First-principles data

| Crystal | Symmetry | System | Functional | Result |
|---|---|---|---|---|
| BiCuO4 | Cmmm | +1% biaxial strain in the (001) plane | PBEsol | lowest zone-center optical phonon frequency (negative if imaginary) 117.2 cm⁻¹ |
| TiPd$_2$ | I4/mmm | ε_[001] = -2%, uniaxial | MEAM (force field) | lowest zone-center optical phonon frequency (negative if imaginary) 166.4 cm⁻¹ |
| Ba$_4$PI$_4$Br | C2/m | (100)-plane biaxial strain: +0.8% | r2SCAN | lowest zone-center optical phonon frequency (negative if imaginary) 18.51 cm⁻¹; orientationally averaged electronic relative permittivity ε$_r$,∞ 3.737; long-wavelength refractive index n$_∞$ averaged over polarisation directions 1.933 |
| TiSnPtS6 | R3 | at 4 GPa | r2SCAN+D3(BJ) | lowest zone-center optical phonon frequency (negative if imaginary) -59.95 cm⁻¹ |
| rutile-type IrO$_2$ | - | - | vdW-DF-cx | lowest zone-center optical phonon frequency (negative if imaginary) 156.2 cm⁻¹ |
| GeSi$_2$ | I4$_1$/amd | at a pressure of 1 GPa | r2SCAN | lowest zone-center optical phonon frequency (negative if imaginary) 113.8 cm⁻¹; isotropic average of the lattice thermal conductivity tensor at 300 K 72.52 W/(m·K); basal-plane (⊥ c) lattice thermal conductivity at T = 300 K 81.45 W/(m·K); direction-averaged lattice contribution to the thermal conductivity at 300 K with every element isotopically pure 85.02 W/(m·K) |
| Ba$_2$SrMg$_2$Sb$_4$ | C2/m | in the Ba$_2$SrMg$_2$As$_4$ lattice | PBEsol | lowest zone-center optical phonon frequency (negative if imaginary) 67.81 cm⁻¹ |
| YRu$_2$Ga$_3$ | P6/mmm | - | HSE06 | lowest zone-center optical phonon frequency (negative if imaginary) 71.63 cm⁻¹ |
| zinc-blende Si$_{0.5}$Ge$_{0.5}$ | F$\bar{4}$3m | ε_[001] = +2.4%, uniaxial | GFN1-xTB (tight binding) | lowest zone-center optical phonon frequency (negative if imaginary) 326.1 cm⁻¹ |
| Rh$_4$NiAu | P4/mmm | - | HSE06 | lowest zone-center optical phonon frequency (negative if imaginary) 76.45 cm⁻¹ |
| ScGeIO6 | P312 | - | MACE-MPA-0 (machine-learned potential) | lowest zone-center optical phonon frequency (negative if imaginary) -120.4 cm⁻¹ |
| Sc$_2$FeCuCo$_4$C$_2$ | I4/mmm | at a pressure of 2 GPa | HSE06 | lowest zone-center optical phonon frequency (negative if imaginary) 85.22 cm⁻¹ |
| EuAgSeF | P4/nmm | +3% uniaxial strain along [110] | r2SCAN | lowest zone-center optical phonon frequency (negative if imaginary) 39.84 cm⁻¹ |
| Ag$_4$HfTe$_3$S | Cm | - | HSE06 | lowest zone-center optical phonon frequency (negative if imaginary) 27.31 cm⁻¹ |
| Ag$_2$S | Cmcm | - | PBEsol | lowest zone-center optical phonon frequency (negative if imaginary) 27.65 cm⁻¹ |
| Mg$_2$CdSc$_6$In$_3$ | C2/m | (100)-plane biaxial strain: +1.2% | PET-MAD-S 1.6 (machine-learned potential) | lowest zone-center optical phonon frequency (negative if imaginary) 43.17 cm⁻¹ |